With DFT (r2SCAN), we obtain for the iron cobalt boride FeCoB₂ [P2₁/m] a net magnetic moment μ of 0.0 μB per atom.

Calculations on Fe₃Al₂ intermetallic [Fdd2] with DFT (r2SCAN) yield a net magnetic moment μ of 1.5 μB per atom.

Calculations on the gallium bismuth arsenide Ga₈BiAs₇ [F4̄3m] with HSEsol yield a net magnetic moment μ of 0.0 μB per atom.

With DFT-PBEsol, we obtain for Zr₇Pd₁₆TlGa₈ intermetallic [Fm3̄m] a net magnetic moment μ of 0.0 μB per atom.

Calculations on trirutile LiNbWO₆ with hybrid DFT (HSE06) yield a net magnetic moment μ of 0.0 μB per atom.

Calculations on C₆O₃N₆ [P2₁/c] with r2SCAN+rVV10 yield a net magnetic moment μ of 0.0 μB per atom.

With hybrid DFT (HSE06), we obtain for the sodium zinc oxide Na₂Zn₂O₃ [P4₃2₁2] a net magnetic moment μ of 0.0 μB per atom.

Calculations on SrZrSe3 [Pnma] with DFT (r2SCAN) yield a net magnetic moment μ of 0.0 μB per atom.

Calculations on the lutetium hafnium tungsten oxide Lu₇HfW₈O₃₂ [C2] with hybrid DFT (HSE06) (remark: the magnetic order is undecided) yield a net magnetic moment μ of 0.1 μB per atom.

Calculations on the yttrium iridium oxide Y₂IrO₆ [P321] with DFT (r2SCAN) yield a net magnetic moment μ of 0.0 μB per atom.

Calculations on the tin bromide SnBr₄ [P2₁/c] with r2SCAN+rVV10 yield a net magnetic moment μ of 0.0 μB per atom.

With DFT (r2SCAN), we obtain for Sr5Pt2Zn5 [Cmcm] a net magnetic moment μ of 0.0 μB per atom.

Calculations on Cu3PSe3S [Cm] with r2SCAN+rVV10 yield a net magnetic moment μ of 0.0 μB per atom.

With r2SCAN+rVV10, we obtain for the rubidium arsenide Rb₂As₃ [Fmmm] a net magnetic moment μ of 0.0 μB per atom.

With DFT (r2SCAN), we obtain for Ti2V2C3 [R-3m] a net magnetic moment μ of 0.0 μB per atom.

With r2SCAN+rVV10, we obtain for the magnesium mercury cadmium sulfide MgHgCd₂S₄ [I4̄2m] a net magnetic moment μ of 0.0 μB per atom.

With r2SCAN+rVV10, we obtain for the magnesium cadmium sulfide MgCd₂S₃ [Cmc2₁] a net magnetic moment μ of 0.0 μB per atom.

With r2SCAN+rVV10, we obtain for the zirconium tantalum carbide ZrTaC₂ [R3̄m] a net magnetic moment μ of 0.0 μB per atom.

With r2SCAN+U, we obtain for double perovskite Sr₂CaWO₆ [P2₁/c] a net magnetic moment μ of 0.0 μB per atom.

With hybrid DFT (HSE06), we obtain for CuAu-ordered CuGaTe₂ a net magnetic moment μ of 0.0 μB per atom.

With DFT (r2SCAN), we obtain for VFe₁₄Al intermetallic [Pm3̄m] a net magnetic moment μ of 2.1 μB per atom.

Calculations on NaBi3O4I2 [Amm2] with hybrid DFT (HSE06) yield a net magnetic moment μ of 0.0 μB per atom.

Calculations on the copper zinc aluminum sulfide CuZn₂AlS₄ [I4̄2m] with B3LYP yield a net magnetic moment μ of 0.0 μB per atom.

Calculations on arsenopyrite-type FeAsTe with DFT (r2SCAN) yield a net magnetic moment μ of 0.0 μB per atom.

Calculations on Sr₇Ti₆Ir₂NbO₂₄ [P1] with DFT (r2SCAN) (remark: the magnetic order is undecided) yield a net magnetic moment μ of 0.0 μB per atom.

With DFT (r2SCAN), we obtain for Ba₆Ag₅ intermetallic [C2/m] a net magnetic moment μ of 0.0 μB per atom.

With r2SCAN+rVV10, we obtain for Na2MoO4 [Fd-3m] a net magnetic moment μ of 0.0 μB per atom.

Calculations on the lithium hafnium sulfide LiHf₃S₆ [P3̄1m] with rev-vdW-DF2 yield a net magnetic moment μ of 0.0 μB per atom.

Calculations on the cerium indium antimonide CeInSb₂ [C222₁] with r2SCAN+rVV10 (remark: the magnetic order is undecided) yield a net magnetic moment μ of 0.2 μB per atom.

With r2SCANh, we obtain for HgZn₈Fe₃(PO₄)₈ [P1̄] (remark: the magnetic order is undecided) a net magnetic moment μ of 0.2 μB per atom.

With r2SCANh, we obtain for the lithium silver gallium oxide LiAg₇Ga₈O₁₆ [P1] a net magnetic moment μ of 0.0 μB per atom.

With DFT (r2SCAN), we obtain for Cu12PtO4(PO4)3 [Cm] (remark: the magnetic order is undecided) a net magnetic moment μ of 0.0 μB per atom.